DFT results

Crystal, System, Method, Remark, ¹³C hyperfine tensor eigenvalue with the smallest absolute value [MHz], Intermediate-magnitude principal value of the ¹³C hyperfine tensor [MHz], Largest-magnitude principal component of the carbon-13 HFC tensor [MHz], Core polarisation term of the ¹³C isotropic HFCC [MHz]
4H-carborundum, "S–N defect pair (S_C–N_i), 4H polytype, charge 0, spin 1/2, on the hexagonal site of C, about C1 symmetry, nucleus: C with 4 Si at 1.88 to 1.89 Å, 3.58 Å from the atom with the most spin", HSE06 hybrid DFT, this charge is never the stable one, 26.8, 27.0, 27.5, 0.80